Simulation summary

According to rev-vdW-DF2, an adsorbed iridium cluster of 6 atoms on clean α-MoO3(010) (adsorbed without reacting with the surface) (remark: the same calculation in r2SCAN+rVV10 missed its lab check; the flat form isn't level) has an energy of the heaped or upright form less the flat-lying form of -0.30 eV. At the r2SCAN+rVV10//rev-vdW-DF2 level, the reaction N2H4* → 2 NH2* on Ru(0001) precovered with 0.6 cymene per nm² (1.59 nm² cell, cymene: p-cymene) (remark: not checked against measurements) shows a reaction energy for separately adsorbed reactants and products of -1.89 eV. According to ωB97M-V//ωB97X-D3(BJ), the gas-phase dissociation MoMeCl⁺ → MoCl⁺ + CH3 (remark: not checked against measurements) has a fragmentation energy at 0 K of 2.34 eV. At the RPBE level, interstitial B in Co [P63/mmc] (ferromagnetic, most stable site, B next to 6 Co, B taken from α-rhombohedral B) (remark: this method missed its lab check on heats of solution) shows a dissolution energy neglecting zero-point vibrations of 0.59 eV. At the PBEsol level, AlN (wurtzite), Gd content 16.7% of cation sites (zero stress, one Al40Gd8N48 special quasirandom structure (SQS)) (remark: the same calculation in r2SCAN+rVV10 missed its lab check) shows an in-plane optical dielectric constant (perpendicular to c) of 5.29 and an ε∞ (E ∥ c) of 5.44. At the r2SCAN+rVV10 level, Hf(NMe2)4 adsorbed on Si0.5Ge0.5(100)-(2×1), with one H on each dimer atom (not dissociated, surface concentration 0.82E14 cm-2) (remark: one random arrangement of the alloy) shows a surface distortion energy of 0.01 eV, an adsorbate deformation energy of 0.03 eV, an interaction energy of adsorbate and substrate frozen in their adsorbed geometries of -0.71 eV and an E_ads,nl (nonlocal dispersion part of the adsorption energy) of -0.54 eV. At the PBE0-D3(BJ) level, the gas-phase reaction cymene → cyclo[C(C(CH2)(CH3))CHCHC(CH3)CHCH] + H2 (cymene: p-cymene) (remark: not checked against measurements) shows an enthalpy of reaction at 298 K of 126.4 kJ/mol and a ΔS_rxn (298 K, 1 bar) of 123 J/(mol K). According to CCSD(T)//ωB97X-D3(BJ), the gas-phase dissociation SiMe2(NEt2) → SiMe(NEt2) + CH3 (remark: not checked against measurements) has a D_0 of 1.98 eV. According to rev-vdW-DF2//r2SCAN+rVV10, the reaction [S]* + Hf(NEtMe)4 → NEtMe* + [S]Hf(NEtMe)3* (Hf(NEtMe)4 = tetrakis(ethylmethylamido)hafnium) at a full inhibitor layer of butanethiol (bound by BuSH → C4H9* + S* + ½ H2; 2.7 per nm²) on bare W(110) (1.48 nm² cell) (remark: not checked against measurements; an unconfirmed saddle; its electronic state is in doubt) has an energy barrier with respect to the adsorbed state of 1.74 eV. At the B2GP-PLYP-D3(BJ)//ωB97X-D3(BJ) level, the gas-phase dissociative ionization e⁻ + CH2FCH=CH2 → allyl + F⁺ + 2 e⁻ (parent molecule: 3-fluoropropene, allyl: allyl radical) (remark: this method's mean absolute error is over its lab check's limit) shows a thermochemical threshold at 0 K of 21.46 eV. At the harmonic transition-state theory on rev-vdW-DF2 level, the transformation of surface-bound Ta(NH2)Cl4 into surface-bound Ta(HCl)(NH)Cl3 on the nitrogen-terminated (10-11) face of epsilon-TaN (remark: this method missed its lab check on barriers; a bond is so stretched that an adsorbate may be little more than its pieces; the barrier may be far too high, as the path may not begin at the reactant's lowest pose) shows a log10 of the forward rate constant in s⁻¹ at 200 °C of -3.2, a log10 of the forward rate constant in s⁻¹ at 300 °C of -0.2 and a log10 of the forward rate constant in s⁻¹ at 400 °C of 1.8. According to PBEsol ΔSCF on HSE06 geometries, a C atom (bonded to 4 Si at 1.79 to 1.86 Å; 2.7 Å from the defect's centre; 1.6 Å into the 4H-SiC from the interface at the Si face (0001) of 4H-SiC) at interstitial H (charge 0; spin moment 1 μB; 0.6 Å into the amorphous SiO2 from the interface at the Si face (0001) of 4H-SiC) in a stack of SiO2/4H-SiC (polar faces) (remark: atoms' shifts narrowly missed their lab check; one small model of the interface) has an initial-state part of ΔE_B(C 1s) w.r.t. the mean E_B of interior sites in 4H-SiC with the defect absent of -0.77 eV and a screening contribution to the C 1s binding-energy shift, referenced to the average peak position inside the 4H-SiC without the defect of 0.12 eV.